Q: What does PBEsol give for Sr2AsCl (space group R-3m)?
A: The direction-averaged hole mass m$_h$ (harmonic mean) is 0.561 m_e, the Voigt–Reuss–Hill shear modulus is 18.87 GPa, the E$_{VRH}$ is 47.05 GPa, the elastic constant C$_{11}$ is 64.74 GPa and the elastic constant C$_{12}$ is 20.85 GPa.

Q: What does HSE06 give for Pd$_2$AgSn intermetallic (space group P4/mmm, No. 123) (at the lattice parameters of Pd$_2$CuSn)?
A: The theoretical energy gap is 0.00 eV.

Q: What does PBEsol give for FeRhPd$_2$ intermetallic (space group P4/mmm, No. 123) (uud state)?
A: The magnetic moment per atom is 0.35 μB per atom.

Q: What does LDA give for Ba$_2$CuO$_2$Cl$_2$ (space group I4/mmm, No. 139)?
A: The V/N is 18.7 Å³ per atom.

Q: What does HSE06 give for the gadolinium lithium sulfide GdLiS$_2$ (space group R$\bar{3}$m, No. 166)?
A: The magnetic moment per atom is 1.75 μB per atom.

Q: What does rVV10 give for C$_4$H$_6$N$_2$Se$_4$ (space group P$\bar{1}$, No. 2) (pressure: 1 GPa)?
A: The V/N is 12.8 Å³ per atom.

Task: estimate the PBEsol result for BaTiIrGa intermetallic (space group F$\bar{4}$3m, No. 216).
Answer: V/N 19.0 Å³ per atom

Q: What does PBEsol+DMFT give for TiLiAu intermetallic (space group I4mm, No. 107) (at the lattice parameters of TiPdAu)?
A: The maximum dynamically screened moment of a d shell in the paramagnetic state is 0.651 μB, the largest instantaneous d-shell moment m$_{inst}$ is 1.809 μB and the quasiparticle mass enhancement factor m*/m$_b$ is 1.687.